DFT results

- a 5-atom Mo cluster on α-cristobalite SiO2(101) with 2.4 OSiMe3 and 2.4 OH per nm²: r²SCAN+rVV10 (remark: this method missed its lab check; reactions weren't searched for, so a lower one may exist) energy of a form that breaks surface bonds, relative to the lowest intact form -0.80 eV
- a 2-atom Pd cluster on Si(111), with one CH3 on each top Si atom: r²SCAN+rVV10 (remark: a lower structure may have been missed; this method missed its lab check; reactions weren't searched for, so a lower one may exist) energy of a form that breaks surface bonds, relative to the lowest intact form -2.58 eV
- 3-atom Mo cluster on the bare TiC(100) surface: r²SCAN+rVV10 (remark: this method missed its lab check; reactions weren't searched for, so a lower one may exist) energy of a form that breaks surface bonds, relative to the lowest intact form -0.22 eV
- Ni_5/(2×2)-O/Ru(0001) (θ_O = 0.25 ML, O at hcp sites): r²SCAN+rVV10 (remark: the slab's magnetism may be an artefact; this method missed its lab check; reactions weren't searched for, so a lower one may exist) energy of a form that breaks surface bonds, relative to the lowest intact form -0.44 eV
- a 3-atom Pt cluster on TiN(111), with a full layer of O in the places of the next N: r²SCAN+rVV10 (remark: an idealized termination; this method missed its lab check; reactions weren't searched for, so a lower one may exist) energy of a form that breaks surface bonds, relative to the lowest intact form -1.16 eV
- 3-atom Rh cluster on θ-TaN(0001) with a full layer of NH in the sites of the next N: DFT-PBEsol (remark: an idealized termination; the same calculation in r2SCAN+rVV10 missed its lab check; reactions weren't searched for, so a lower one may exist) energy of a form that breaks surface bonds, relative to the lowest intact form -1.18 eV
- 6-atom Cu cluster on the bare GaAs(110) surface: r²SCAN+rVV10 (remark: this method missed its lab check; reactions weren't searched for, so a lower one may exist) energy of a form that breaks surface bonds, relative to the lowest intact form -0.20 eV
- monolayer WS<sub>2</sub> with an adsorbed W_4 cluster: r²SCAN+rVV10 (remark: this method missed its lab check; reactions weren't searched for, so a lower one may exist) energy of a form that breaks surface bonds, relative to the lowest intact form -2.76 eV